| crystal | symmetry | system | method | remark | result |
|---|---|---|---|---|---|
| GaN(0001) with 3.8 × 10¹⁴ HCl/cm² adsorbed on an initial termination of 75% Ga–NH2 and 25% Ga–NH3 | - | removal of one surface atom as GaCl3(g), 1.05 nm² supercell | r2SCAN+rVV10 | not checked against measurements; a rebuilt layer, which a real surface needn't reach; an upper bound; the polar slab has an unscreened field | removal energy of the most easily removed site found, with surface species providing any ligands 3.93 eV |
| a free-standing (100) film of 6 cation layers cut from polar orthorhombic (Pca21) ZrO2 | - | polar axis c, 1×2 cell, bare, doped with 1 Al for Zr and 1 F for O per 51 Å² cell, dopants in the outermost cation layer | r2SCAN+rVV10 | this method missed its lab check; the doped film is only metastable; the doped film is only metastable with the dopants in the middle | segregation energy E_seg relative to the slab centre (negative = favourable) -1.413 eV per Al |
| bixbyite In2O3 | - | Mg–Mo defect pair (Mg_In–Mo_In), charge +2, on the In site with 6 O at 2.18 Å and the In site with 6 O at 2.13 to 2.23 Å, atom: O with 1 Mo at 1.82 Å and 2 In at 2.33 to 2.43 Å, 1.8 Å from the defect | HSE06 ΔSCF on r2SCAN geometries | such values missed their lab check | ΔBE(O 1s) vs. defect-free bulk 1.64 eV |
| amorphous 1:1:2 indium-gallium-zinc oxide | - | Zn atom (with a share of the trapped electrons; neighbours O at 1.95, 2.00 and 2.13 Å; nearest metal Zn at 2.49 Å; 1.78 Å from the defect) at an O vacancy (charge 0; the missing O was bonded to 1 In, 1 Ga and 2 Zn; nearest metals Zn at 1.8 Å, In at 1.9 Å, Zn at 1.9 Å, Ga at 2.5 Å and Zn at 3.4 Å) | r2SCAN ΔSCF | not checked against measurements; a learned potential made the glass | Zn 2p BE shift vs. mean Zn BE of the defect-free film 0.10 eV |
| Bi at the Cu(001)/TiN(001) coincidence interface | - | Cu replaced by a solute atom 1.4 Å from the interface, coverage one solute per 0.83 nm², 13 and 9 surface cells matched, relative rotation 33.7°, TiN strained 1.5% and 1.5% | r2SCAN | not checked against measurements; an idealized interface, with no sites tried inside the TiN | E_seg relative to a substitutional site in bulk Cu (negative if bound) -1.02 eV |
| Ir(111)-(2×2) with 0.25 ML of O in fcc sites | - | Cl atom (bonded to Sn; one of 2 alike) of intact adsorbed SnCl4, coverage 0.98 × 10¹⁴ cm⁻² | RPBE ΔSCF on r2SCAN+rVV10 geometries | its lab check passed, but had no case like this; at best metastable, as a reacted form is lower | Cl 2p3/2 core-level binding energy (CLBE, Fermi-level reference, aligned to one measured peak) 197.81 eV |
| otherwise clean Si0.5Ge0.5(001)-(2×1) coherently strained to Si (−2.0% strain) | - | reaction SbH* → Sb* + H* (decomposition of an adsorbed fragment; the group's H moves to a surface Ge atom that is bonded to its site) bridging neighbouring atoms of two dimers in one row (Si and Si), 2.36 nm² supercell | RPBE//r2SCAN+rVV10 | not checked against measurements; one random arrangement of the alloy; the reference surface relaxed to a lower form | reaction energy (ΔE_rxn) 0.08 eV; ΔE_r (product at best site found) -0.15 eV |
| InGaZnO4 in the amorphous state | - | Ga atom (bonded to 5 O; 3.04 Å from the defect) at an O vacancy with one H 2.6 Å away (charge -1; as H on metal; the missing O was bonded to 1 In, 1 Ga and 1 Zn; the metals nearest to the vacant site are In at 1.5 Å, Ga at 1.6 Å, Ga at 2.6 Å, Ga at 3.5 Å and Ga at 3.6 Å) | r2SCAN | such values missed their lab check; a learned potential made the glass; the structure isn't a minimum in HSE06; metals trap two of the electrons, and in HSE06 such forms are almost never as stable as charge +1 | ⁷¹Ga NMR quadrupolar coupling parameter C_Q 9.6 MHz; quadrupole asymmetry parameter η 0.65 |
| Hf2Si2O5N2 in the amorphous state | - | reaction Hf-O + NH3 → Hf-NH2 + H-O of one molecule with one Hf-O bond, at one 2.33 Å bond taken as typical, where the attacked hafnium bonds to 5 O and 2 N and the departing oxygen to 1 Si and 2 Hf, making angles of 87° and 108° with the bond | PBE0-D3(BJ) on r2SCAN+rVV10 geometries | the same calculation in r2SCAN+rVV10 missed its lab check on reaction energies; a learned potential made the glass; other bonds change too; the search is unsure in glasses with a metal; the attacked bond doesn't fully break | ΔE_rxn (vs. free molecule + empty glass, negative = favourable) 0.79 eV |
| hexagonal BN | - | N–H defect pair (N_B–H_i), at the measured lattice, charge -2, spin 1/2, about C1 symmetry, nucleus: B with 3 N at 1.43 to 1.44 Å, 2.39 Å from the atom with the most spin | HSE06 | in a test radical the isotropic part was over 25% off the all-electron value | ¹¹B Fermi contact term A_iso 29.5 MHz; axial part b of the boron-11 hyperfine tensor (where A∥ = a + 2b) 5.59 MHz |
| Al3Zr | I4/mmm | free-standing wire, 1.36 nm across and running along [110],, D023, Al36Zr12 per 48-atom repeat | r2SCAN | magnetic here, unlike the bulk, perhaps spuriously | mean relative bond-length change Δd/d_0 on relaxing the ideal bulk-truncated structure -1.0 %; maximum transverse internuclear separation d_max in the wire 12.9 Å |
| AlN | - | O–O defect pair (O_N–O_N), charge -1, spin 1/2, about C1 symmetry, nucleus: Al with 4 N at 1.85 to 1.90 Å, 5.32 Å from the atom with the most spin | HSE06 | this charge is never the stable one; the isotropic part lacks core polarization | smallest-magnitude principal component of A(²⁷Al) 26.8 MHz; intermediate-magnitude principal value of the ²⁷Al hyperfine tensor 27.0 MHz; largest-magnitude principal value of the ²⁷Al hyperfine tensor 31.0 MHz |
| thermal (plasma-free) ALD of Co on Co(0001), Co(CH2CHCH2)(CO)3 + H2O2 chemistry | - | doses: 10 Pa for 2 s then 100 Pa for 10 s, with 5 s purges | a mean-field microkinetic model on r2SCAN+rVV10//rev-vdW-DF2 (worse than guessing on published processes) | this model missed its lab check; the model has no sink for the precursor's carbon, so any that stays limits growth; saturation is unsure, as dense layers rebuild the surface; no growth of Co, with solid C favoured; that may be false, as this functional puts deposition too far uphill | net number of Co atoms deposited per unit area per cycle at 100 °C 0.00 atoms/nm² |
| amorphous 4:2:3 indium-gallium-zinc oxide | - | O atom (bonded to 1 Ga and 3 Zn; 2.64 Å from the defect) at an O vacancy with one H 3.7 Å away (charge -1; as H on metal; the missing O was bonded to 1 In, 1 Ga and 2 Zn; the metals nearest to the vacant site are Zn at 1.6 Å, In at 2.0 Å, In at 2.2 Å, Zn at 2.3 Å and Ga at 3.0 Å) | r2SCAN | such values missed their lab check; a learned potential made the glass; it may ionize in a larger cell; metals trap two of the electrons, and in HSE06 such forms are almost never as stable as charge +1 | ¹⁷O quadrupole coupling constant (C_Q) 3.84 MHz; quadrupole asymmetry parameter η 0.36 |
| the reaction cyclo[CH(SiH2)CHCHCHCH]* → (Cp)* + SiH2* on Si/Ti-terminated Ti5Si3(0001) | - | - | r2SCAN+rVV10//rev-vdW-DF2 | the same calculation in rev-vdW-DF2 missed its lab check; run without spin, with rev-vdW-DF2's change with spin added; the program warned about an electronic state | activation energy from the adsorbed reactant 0.33 eV |
| Ru(0001)/a-SiO2/Ru(0001) MIM structure with 1.1 added oxygen atoms per nm² | - | added Nb atom (bonded to 4 O at 1.80 to 1.98 Å; 2.5 Å into the amorphous SiO2 from the electrode's outer plane) at Nb on Si's site (2.5 Å into the amorphous SiO2 from the electrode's outer plane) in a stack | r2SCAN ΔSCF | atoms' shifts narrowly missed their lab check; one small model of the interface; a final state screened by an electron from the metal, up to 1 eV under the poorly screened one; the oxide's binding energies are probably too high | Nb 3d binding-energy shift from gaseous NbF5 (Fermi-level reference for the solid, vacuum-level reference for the gas) -11.78 eV |
| the reaction Hf(N(CH3)2)3(NH2)(Cp)* → Hf(HN(CH3)2)(N(CH3)2)2Cp(NH)* on Hf/N-terminated HfN(100) | - | - | harmonic transition-state theory on optB88-vdW//rev-vdW-DF2 | the same calculation in rev-vdW-DF2 missed its lab check on barriers; a much lower path may exist | log10(k_f/s⁻¹) at 200 °C -5.5; log10(k_f/s⁻¹) at 300 °C -2.1; log10(k_f/s⁻¹) at 400 °C 0.3; log10 k_r (s⁻¹) for the reverse reaction at 300 °C -2.8 |
| amorphous GaZnO_x (Ga/Zn = 1/5) | - | Zn atom (bonded to 4 O; to 5 O without the defect; 2.44 Å from the defect) at an O vacancy (charge +2; the missing O was bonded to 4 Zn; nearest metals Zn at 1.9 Å, Zn at 2.0 Å, Zn at 2.3 Å, Zn at 2.4 Å and Ga at 2.9 Å) | r2SCAN | such values missed their lab check; a learned potential made the glass | electric quadrupole interaction constant C_Q(⁶⁷Zn) 17.6 MHz; quadrupole asymmetry parameter η 0.33 |
| interstitial O in amorphous Ga-Zn oxide (Ga:Zn = 1:1) | - | at a site where it rests at charge 0 as a peroxide ion, with O bonded to Zn at 1.96 Å, Zn at 2.07 Å, and O bonded to Zn at 2.03 Å, Zn at 2.16 Å, Zn at 2.19 Å, Zn at 2.42 Å | HSE06 (relaxed in HSE06) | a learned potential made the glass; not checked against measurements, and a related check on crystals missed; the RPA puts such levels lower in energy; one site in one model; may include the glass's own relaxation | transition level ε(0/-2) measured down from the CBM 1.60 eV |
| α-Al2O3 (0001) (hydroxylated, bridging OH: 15.3 nm⁻²) | - | N atom (in a molecule with no bond to the surface; bonded to 2 C and Si; accepting an H bond from O; one of 3 alike) of intact adsorbed SiH(NMe2)3, coverage 0.73 × 10¹⁴ cm⁻² | r2SCAN+rVV10 | - | N–C bond length 1.46 Å; N–Si bond length 1.74 Å; H···A contact length of the accepted hydrogen bond (D = O) 2.11 Å; height above the topmost non-hydrogen atom of the adsorbate-free surface 3.0 Å |
| S/CoSi2(111) (Si-Co-Si trilayer termination) at 12.8 S nm⁻², from the clean surface | - | reaction H2S(g) → S(surface) + H2(g), 1.10 nm² supercell | r2SCAN+rVV10 | not checked against measurements; a rebuilt layer, which a real surface needn't reach | ΔE_r averaged over coverage from 0 to this value -0.96 eV |
| the gas-phase ion-pair formation e⁻ + InMe(Me-amd) → In(Me-amd)⁺ + CH3⁻ + e⁻ | - | Me-amd: N,N'-dimethylacetamidinato | CCSD(T)//ωB97X-D3(BJ) | not checked against measurements | thermochemical threshold E_th(0 K) 7.89 eV |
| amorphous InZnO_x (In/Zn = 5/1) | - | In atom (bonded to 6 O; to 7 O without the defect; 3.74 Å from the defect) at an O vacancy with one H 2.3 Å away (charge -1; as H on metal; the missing O was bonded to 1 In and 2 Zn; the metals nearest to the vacant site are Zn at 1.5 Å, Zn at 1.6 Å, In at 1.8 Å, In at 3.0 Å and In at 3.7 Å) | r2SCAN | such values missed their lab check, which had only other elements; a learned potential made the glass; it may ionize in a larger cell; metals trap two of the electrons, and in HSE06 such forms are almost never as stable as charge +1 | nuclear quadrupole interaction constant C_Q(¹¹⁵In) 231 MHz; quadrupole asymmetry parameter η 0.78 |
| TiN/o-Hf0.5Zr0.5O2/TiN stack in short circuit ((001)-oriented Pca2_1 film, N-terminated (111) electrodes) | - | monodomain ordered-alloy film 8 cation layers thick, rock-salt TiN strained into registry with it, atomically sharp interfaces, cubic fluorite taken as zero polarization, O added to the top interface at 1/2 per outermost cation, P_down state (away from the top electrode) | PBEsol with a finer k-mesh on r2SCAN+rVV10 geometries | not checked against measurements; an electrode reconstructed; an electrode reconstructed in the reference capacitor; includes any change in the interface's reconstruction | energy relative to the stoichiometric interface (O2 reference at 0 K, uncorrected) -3.25 eV per O added |